{"compound": "Ti4ZnIn3", "space_group": "#123", "method": "r²SCAN", "remark": "metallic, and in good metals electrons carry most of the heat", "B/G": 1.57, "compressional wave velocity [km/s]": 5.27, "transverse speed of sound [km/s]": 3.10, "mean sound speed [km/s]": 3.43, "Debye temperature (ΘD) [K]": 389, "glass limit of κ_lat [W/m-K]": 0.92}
{"compound": "FrNdCdSe3", "space_group": "#63", "method": "r²SCAN+rVV10 shifted to the HSE06 gap", "remark": "4f levels left out", "E_onset (direct absorption, α = 1/μm) [eV]": 2.97, "calculated onset–gap separation (E_onset − E_gap) [eV]": 0.10, "E_onset (direct absorption, α = 10/μm) [eV]": 3.39, "α at 589 nm (direct transitions only) [per μm]": 0.00, "ideal PCE at 0.5 μm absorber thickness (direct transitions only) [%]": 4.9}
{"compound": "ErCoC", "space_group": "#131", "method": "r²SCAN", "shear modulus of elasticity [GPa]": 69.9, "Young modulus [GPa]": 180, "Poisson ratio": 0.29, "mass density [g/cm^3]": 8.94, "inverse volume compressibility [GPa]": 140, "Ranganathan–Ostoja-Starzewski anisotropy index": 1.4}
{"compound": "Mn2(SO4)3", "space_group": "#14", "method": "r²SCAN+U", "minimum sulfur–oxygen bond distance d_min [Å]": 1.45, "minimum manganese–oxygen bond distance d_min [Å]": 1.89}
{"compound": "C10H12ClNO2", "space_group": "#2", "method": "r²SCAN+rVV10", "V/N [Å3/atom]": 9.3}
{"compound": "Hf3Pd4", "space_group": "#148", "method": "r²SCAN", "ε″ (interband, 3 eV)": 10, "ε″ (interband, 5 eV)": 11}
{"compound": "Ba2MnTiO6", "space_group": "#225", "method": "r²SCAN+U shifted to the HSE06 gap", "refractive index extrapolated to infinite wavelength": 2.44, "high-frequency dielectric constant ε∞": 5.94, "refractive index at 589 nm": 2.62, "Abbe number": 8.6, "E_onset (direct absorption, α = 1/μm) [eV]": 2.93, "calculated onset–gap separation (E_onset − E_gap) [eV]": 0.11}
{"compound": "Hf2Zn2In", "space_group": "#127", "method": "r²SCAN", "average Hf Bader charge [e]": 1.33, "average Zn Bader charge [e]": -1.04, "average In Bader charge [e]": -0.58}
{"compound": "Cs4AtBr3", "space_group": "Cmmm", "method": "r²SCAN+rVV10", "⟨V_Bader⟩(Cs) [Å³]": 41.6, "⟨V_Bader⟩(At) [Å³]": 66.4, "⟨V_Bader⟩(Br) [Å³]": 49.9}
{"compound": "KCaUCl6", "space_group": "#163", "method": "r²SCAN+U", "U local moment [μ_B]": 2.72}
{"compound": "BaH4I2O10·2H2O", "space_group": "C2/c", "method": "r²SCAN shifted to the HSE06 gap", "E_onset (direct absorption, α = 1/μm) [eV]": 4.64, "calculated onset–gap separation (E_onset − E_gap) [eV]": 0.49, "E_onset (direct absorption, α = 10/μm) [eV]": 5.13, "α at 589 nm (direct transitions only) [per μm]": 0.00, "ideal PCE at 0.5 μm absorber thickness (direct transitions only) [%]": 0.0}
{"compound": "Ag5AlF8", "space_group": "I-4", "method": "r²SCAN", "⟨V_Bader⟩(Ag) [Å³]": 21.1, "⟨V_Bader⟩(Al) [Å³]": 3.5, "⟨V_Bader⟩(F) [Å³]": 13.9}
{"compound": "CaNi2As2", "space_group": "#139", "method": "r²SCAN", "Ca 3d PDOS at EF (states/eV/Ca atom)": 0.25, "Ni 3d PDOS at EF (states/eV/Ni atom)": 0.61, "As 4s PDOS at EF (states/eV/As atom)": 0.033, "As 4p PDOS at EF (states/eV/As atom)": 0.30}
{"compound": "Rb2ZnCo3F12", "space_group": "P-1", "method": "r²SCAN+U", "unsigned quadrupole coupling constant (QCC) of Zn [MHz]": 12.5, "highest-frequency Zn NQR line [MHz]": 3.43}
{"compound": "AcInO3", "space_group": "#62", "method": "r²SCAN", "5s orbital population per In atom (occupied states)": 0.5, "barycentre of the filled part of the In 5s band referenced to the valence band edge Ev [eV]": -4.67, "5p orbital population per In atom (occupied states)": 0.7, "barycentre of the filled part of the In 5p band referenced to the valence band edge Ev [eV]": -2.67, "6d orbital population per Ac atom (occupied states)": 1.1, "barycentre of the filled part of the Ac 6d band referenced to the valence band edge Ev [eV]": -2.12}
{"compound": "SrGe7P12", "space_group": "#148", "method": "r²SCAN", "stiffness matrix element C11 [GPa]": 111, "stiffness matrix element C12 [GPa]": 22.3, "stiffness matrix element C13 [GPa]": 23.8, "stiffness matrix element C33 [GPa]": 85.9, "stiffness matrix element C44 [GPa]": 29.8, "stiffness matrix element C14 [GPa]": -1.3}
{"compound": "Y3Ni2Cu", "space_group": "P4/mmm", "method": "r²SCAN", "bare plasma frequency ωpl [eV]": 4.98, "RMS Fermi velocity [×10⁵ m/s]": 5.32, "product of electrical resistivity ρ and carrier mean free path λ [×10⁻¹⁶ Ω m²]": 10.9, "smallest principal plasma frequency [eV]": 4.20, "ωp,max [eV]": 5.32, "resistivity scaling figure of merit ρλ for the best axis [×10⁻¹⁶ Ω m²]": 9.67}
{"compound": "SrMg4Cu", "space_group": "Pmma", "method": "r²SCAN", "Sr 4d PDOS at EF (states/eV/Sr atom)": 0.95, "Cu 3d PDOS at EF (states/eV/Cu atom)": 0.045}
{"compound": "AgSn2GeAs4", "space_group": "I-42m", "method": "r²SCAN+rVV10", "formation energy per atom [eV atom⁻¹]": 0.03}
{"compound": "ZnTi6N4", "space_group": "Cmcm", "method": "r²SCAN", "volume-specific absorption cross-section σ_abs/V of a small sphere in H₂O (400–700 nm) [μm²/μm³]": 17, "volume-specific absorption cross-section σ_abs/V of a small sphere in H₂O (700–1350 nm) [μm²/μm³]": 5.2}
{"compound": "SrLa2PtO6", "space_group": "#14", "method": "r²SCAN", "⟨V_Bader⟩(Sr) [Å³]": 15.2, "⟨V_Bader⟩(La) [Å³]": 18.8, "⟨V_Bader⟩(Pt) [Å³]": 12.5, "⟨V_Bader⟩(O) [Å³]": 13.5}
{"compound": "Cr2B", "space_group": "C2/m", "method": "r²SCAN", "net magnetic moment μ [Bohr magnetons per atom]": 0.00}
{"compound": "NaFe2Mo3O12", "space_group": "#2", "method": "r²SCAN+U shifted to the HSE06 gap", "calculated onset–gap separation (E_onset − E_gap) [eV]": 0.01, "E_onset (direct absorption, α = 10/μm) [eV]": 3.82, "α at 589 nm (direct transitions only) [per μm]": 0.00, "ideal PCE at 0.5 μm absorber thickness (direct transitions only) [%]": 14.4}
{"compound": "hexagonal YMnO3", "space_group": "#185", "method": "r²SCAN+U", "calculated band-gap energy [eV]": 1.30, "experiment": "optical gap = 1.28 eV (hexagonal, single crystal, 298 K, absorption edge)"}